formula; symmetry; theory; result
Sc7Ga2Te2; Imm2; r2SCAN+rVV10; atomic volume 22.5 Å³ per atom
LiTi2V3O8; R-3m; r2SCAN+U; E_f -2.76 eV per atom
Y6RuO12; R-3; r2SCAN meta-GGA; "elastic shear modulus 64 GPa; Young modulus 168 GPa"
Ga5As3Te3; Cm; r2SCAN+rVV10; E_f -0.39 eV per atom